Simulation summary

gallium nitride, nitrogen–gallium divacancy, charge -1, spin 1/2, about C1 symmetry, nucleus: Ga with 4 N at 1.93 to 1.95 Å, 1.93 Å from the atom with the most spin / r²SCAN on HSE06 geometries (remark: the isotropic part lacks core polarization; in a test radical the isotropic part was over 25% off the all-electron value) / isotropic ⁶⁹Ga hyperfine coupling a: -96.7 MHz / axial ⁶⁹Ga hyperfine coupling b (A∥ = a + 2b): 3.15 MHz
beta-gallium oxide, defect pair of the oxygen self-interstitial and aluminum at the gallium position, charge -1, spin 1/2, on the Ga site with 6 O at a mean 2.00 Å, about C1 symmetry, nucleus: Ga with 5 O at 1.87 to 2.00 Å, 2.0 Å from the atom with the most spin / r²SCAN on HSE06 geometries (remark: this charge is never the stable one; the isotropic part lacks core polarization; in a test radical the isotropic part was over 25% off the all-electron value) / isotropic ⁶⁹Ga hyperfine coupling a: -75.4 MHz / axial ⁶⁹Ga hyperfine coupling b (A∥ = a + 2b): -1.28 MHz